DFT results

* MgZnO2 (Pm): GGA-PBE heat of formation -2.03 eV atom⁻¹
* HfTa2CN2 (P3m1): r²SCAN heat of formation -1.18 eV atom⁻¹
* Ta3VO10 (Amm2): GGA-PBE (remark: doubtful: it includes the strain energy of another functional's geometry) heat of formation -2.70 eV atom⁻¹
* ferruccite (NaBF4) (Cmcm): LAK (remark: doubtful: it includes the strain energy of another functional's geometry) heat of formation -3.16 eV atom⁻¹; vs expt.: formation enthalpy = -1843.5 kJ/mol, or -3.1844 eV/atom (298 K)
* Ga6Se7 (P21/m): r²SCAN (remark: doubtful: it includes the strain energy of another functional's geometry) heat of formation -0.49 eV atom⁻¹
* SrCd2S3 (Cmmm): PET-OMat-S (machine-learned potential) heat of formation -0.86 eV atom⁻¹
* AlTaO4 (P-1), P-1 order with 71% unlike pairs: GGA-PBE heat of formation -2.94 eV atom⁻¹
* Pb2ZnF6 (I4/mmm): r²SCAN+rVV10 heat of formation -2.60 eV atom⁻¹